Computed values

When a carbon–magnesium defect pair (C(N)–Mg(Al)) in w-aluminum nitride (charge 0, spin 1, about Cs symmetry, nucleus: Al with 3 N at 1.85 to 1.88 Å and 1 C at 2.01 Å, 2.01 Å from the atom with the most spin, mean of 2 alike) is calculated with HSE06 (remark: the ground state is unsure), the quadrupole coupling eQVzz/h of ²⁷Al is 9.52 MHz, the field-gradient asymmetry η is 0.49, the net spin on the atom (in its Voronoi cell) is 0.060 electrons, the net p spin on the atom (in its PAW sphere) is 0.024 electrons and the net d spin on the atom (in its PAW sphere) is 0.018 electrons.